When Sr2Bi intermetallic [I-42d, #122] is calculated with r²SCAN, the calculated minimum direct band gap is 0.35 eV.